With transition-state theory on r2SCAN+rVV10 (no better than guessing on published processes), we obtain for the initial uptake of tricarbonyl(trimethylenemethane)ruthenium after the inhibitor butylphosphonic acid (100 Pa; a layer with a one-molecule gap in each cell wherever it stays) on bare Ru(0001) versus amorphous SiO2 with 4.1 OH per nm² (precursor at 10 Pa) (remark: this method missed its lab check on sticking probabilities; first steps on ideal surfaces, not a film's selectivity; one patch of a glass that a learned potential made; the reference surface relaxed to a lower form; the slab has a lower form; this approach missed its lab check on selectivity; uptake on Ru(0001) is rough; uptake on SiO2 may be too high) a log10[uptake rate on Ru(0001) / uptake rate on SiO2] at 150 °C of -4.7 and a log10[uptake rate on Ru(0001) / uptake rate on SiO2] at 250 °C of -3.7.